Calculated properties

At the DFT-LDA level, a neutral P vacancy (next to 2 Al and 2 Ga) in Ga4AlP5 (space group Imm2) (30-atom cell) (remark: doubtful) shows a net spin moment of the cell of 0.078 μB and a largest spin moment on one atom of 0.018 μB.
According to DFT-LDA, the (101̄0) face of trigonal PdNi (space group P3̄m1, no. 164) (6.9 Å slab) has a net moment of 0.52 μB/atom.